alpha-aluminum(III) oxide (R3̄c), pair made of Ga replacing Al and N replacing O, charge +2, spin 1/2, about C1 symmetry by DFT-HSE06 -> integrated spin density summed over all Al sites 0.02 electrons, integrated spin density summed over all Ga sites 0.00 electrons, integrated spin density summed over all N sites 0.73 electrons, integrated spin density summed over all O sites 0.24 electrons
reaction Ir(C2H4)2(acac)* → Ir(C2H4)(acac)* + C2H4* on Ir(211) precovered with 7.7 O per nm², 1.82 nm² cell, acac: acetylacetonate by harmonic transition-state theory on RPBE//rev-vdW-DF2 (remark: DFT didn't follow the whole path; may be too fast, as any rise to the separated fragments isn't counted; the reactant is unbound in this method, so this means little) -> 200 °C forward rate constant, log10(k/s⁻¹) 1.0, 300 °C forward rate constant, log10(k/s⁻¹) 3.0, 400 °C forward rate constant, log10(k/s⁻¹) 4.5
gas-phase dissociative ionization e⁻ + WF₆(thf) → WF₅(thf)⁺ + F + 2 e⁻, thf: tetrahydrofuran by PBE0-D3(BJ)//ωB97X-D3(BJ) (remark: not checked against measurements) -> thermodynamic threshold (T = 0 K) 11.28 eV
the reaction Si3H8* → SiH3SiH2SiH2* + H* on Si-terminated PtSi(011) (axes b < a < c) precovered with 4.4 PF3 per nm², 1.58 nm² cell by r²SCAN+rVV10//rev-vdW-DF2 (remark: the same calculation in rev-vdW-DF2 missed its lab check on clean surfaces' barriers; the layer has a lower arrangement that the search missed; the search may have missed a lower arrangement of the layer; the saddle is mainly another motion than the bond's breaking) -> barrier height from the adsorbed reactant to the transition state 0.37 eV, E_TS − E(gas-phase reactant) -0.10 eV
SiCl4 adsorbed on Si-terminated NbSi2(10-12) precovered with 3.9 CH3O per nm², 1.53 nm² cell by rev-vdW-DF2 -> length of the Cl–Si bond in the adsorbed state 2.04 angstrom
hydroxylated (0001) surface of wurtzite ZnO with 5.6 bridging OH groups per nm², O atom (bonded to O and 2 Zn of the surface) of adsorbed atomic O, coverage 0.92 per nm² by PBEsol ΔSCF on r²SCAN+rVV10 geometries (remark: not checked against measurements; the slab has an unscreened polarization field; a bond of the surface opens; less sure, as electrons probably drifted into a level that the hole pulls down) -> ΔBE(O 1s) vs. gas-phase H₂O (reference O bonded to 2 H) -5.03 eV
β-Si₃N₄(0001) with OH and NH coverages of 6.0 and 6.0 nm⁻², band of the Si-O stretch of O bonded to Hf and Si (mixed with the Hf-O stretch of O bonded to Hf and Si; one mode per cell) at the reacting site after the step O-H* + HfCl4 → O-HfCl3* + HCl, 1.5 nm² cell by r²SCAN+rVV10 (remark: the product may have lower forms) -> d_avg of the bonds involved in the stretching mode 1.637 angstrom, k_∥ (Cartesian, interatomic, along the bond) 20.9 eV/Å², relative contribution of the named vibration to the band 63 %
Ge(100)-(2×1), with one H on each dimer atom, reaction Ge-H* + Si2Cl6 → Ge-Si(SiCl3)Cl2* + HCl (ligand exchange on a hydrogen-ended surface; SiCl3 = trichlorosilyl), 1.28 nm² cell by transition-state theory on RPBE//r²SCAN+rVV10 (remark: not checked against measurements) -> common logarithm of the barrier-crossing frequency per free site, in s⁻¹, from the gas at 1 Torr and 100 °C -32.3, common logarithm of the barrier-crossing frequency per free site, in s⁻¹, from the gas at 1 Torr and 200 °C -25.3, common logarithm of the barrier-crossing frequency per free site, in s⁻¹, from the gas at 1 Torr and 300 °C -20.7, common logarithm of the barrier-crossing frequency per free site, in s⁻¹, from the gas at 1 Torr and 400 °C -17.4
GaAs (F-43m), Au on Ga's site at the As core of the 90° Shockley partial, Burgers vector 1/6⟨112⟩, line along ⟨110⟩, glide plane (111), core structure: glide set, with the double-period reconstruction, one defect per 16.0 Å of line by HSE06 on r²SCAN geometries (remark: the same calculation in r2SCAN missed its lab check in Si; includes the potential of a charged line, which depends on the cell) -> defect–dislocation binding energy at E_F = E_V + 0.25 eV, positive for attraction 1.15 eV, defect–dislocation binding energy at E_F = E_V + 1.11 eV, positive for attraction 1.32 eV
unsupported (101̄0) nanosheet of 6 cation layers taken from the wurtzite polymorph of ZnO (P6_3mc), 2×1 cell, bare, doped with 1 In for Zn and 1 N for O per 34 Å² cell, dopants in the outermost cation layer by PBEsol on r²SCAN+rVV10 geometries (remark: not checked against measurements) -> solution energy (taking up bixbyite In2O3 and NH3 and giving off wurtzite ZnO and H2O) 1.323 eV per In, E_vac offset change vs. undoped film (dopant-side face − far face) -0.06 eV
stack of 6 WSe₂ monolayers in AbA CaC AbA BcB AbA BcB order, sites lettered from the bottom, anions in capitals by r²SCAN+rVV10 (remark: not checked against measurements) -> avg. ESP at layer 5 atoms minus avg. ESP at layer 4 atoms (bottom-up numbering) 46.5 mV, net electron transfer from layer 4 to the overlying layer 5 -1.50 ×10¹² cm⁻², avg. ESP at layer 6 atoms minus avg. ESP at layer 5 atoms (bottom-up numbering) -53.7 mV, net electron transfer from layer 5 to the overlying layer 6 1.51 ×10¹² cm⁻²
free-standing (001) slab of monoclinic (P21/c) ZrO₂ with 6 cation layers, 2×1 cell, bare, doped with 2 Sm for Zr and 1 O vacancy per 54 Å² cell, dopants in the middle layers by one-shot HSE06 on r²SCAN+rVV10 orbitals and geometries (remark: not checked against measurements; the doped film is only metastable; includes a rearrangement of a face) -> Sm solution energy with bixbyite Sm₂O₃ as source and monoclinic ZrO₂ as sink 0.435 eV per Sm
c-boron nitride, Zn replacing B, net spin 2 μB at charge +1 and 1 μB at charge 0 by HISS (remark: such barriers missed their lab check, and real ones can be far lower) -> classical hole trapping barrier from configuration-coordinate potential energy curves, defect charge 0 before capture 0.01 eV, Marcus barrier height for hole trapping at the defect with charge 0 0.02 eV
O_i in a-Ga-Zn-O (Ga:Zn = 1:5) by HISS (remark: a learned potential made the glass; not checked against measurements, and a related check on crystals missed) -> standard deviation of the (0/-2) charge transition level over sites 0.14 eV
monolayer PtSe2 on a polar monolayer of CuBiP2S6, √3×√3 on 1×1 cells, rotated by 30°, the polar layer strained to fit, the polar layer's dipole away from PtSe2, which lies on its side without the Cu by r²SCAN+rVV10 (remark: not checked against measurements) -> calculated band gap E_g 1.6 eV
freestanding Hf₀.₅Zr₀.₅O₂ membrane with (100) faces and 6 cation layers, derived from the polar oIII polymorph (Pca2_1), polar axis c, Hf and Zr in alternate planes, at +3% biaxial strain, bare by HSE06 on r²SCAN+rVV10 geometries (remark: not checked against measurements; it may have no barrier to the lower form; only metastable; the k-mesh can miss a band edge) -> depth of the bulk conduction band minimum below the vacuum level of the positive polar face 2.71 eV